DFT results

orthorhombic HfWN (space group Cmmm)
functional: MACE-MPA-0 (machine-learned potential)
mean atomic volume: 14 Å^3/atom

rhombohedral Mg2SSe (space group R3m)
functional: DFT-PBE
mean atomic volume: 25 Å^3/atom

La3ScO6 (space group P3m1)
functional: HSEsol
calculated minimum direct band gap: 5.053 eV

orthorhombic NiAu3Pb2 (space group Pmna)
functional: DFT-PBE
cell parameter a: 5.875 Å
length of lattice vector b: 5.541 Å
length of lattice vector c: 7.593 Å

Ta2O5 (space group Pmmn), -1% biaxial strain in the (010) plane
functional: MACE-MPA-0+D3(BJ) (machine-learned potential)
remark: doubtful
strain energy: 4.160 meV atom⁻¹
mean in-plane stress (negative in compression): -4.842 GPa

Mn6InZnN2 (space group P4/mmm)
functional: DFT-PBEsol
net spin moment: 0.7 Bohr magnetons per atom

orthorhombic SrPbHf2O6 (space group Amm2), -2.4% strain applied along the [010] axis
functional: HSE06@PBE
calculated minimum direct band gap: 4.651 eV

trigonal MgAg (space group P3m1)
functional: EAM (force field)
isotropic shear modulus μ (Hill approximation): 19.51 GPa
isotropic Young's modulus in the Voigt–Reuss–Hill (VRH) scheme: 52.87 GPa
C11: 90.55 GPa
C12: 55.37 GPa
C13: 37.19 GPa
C33: 106.6 GPa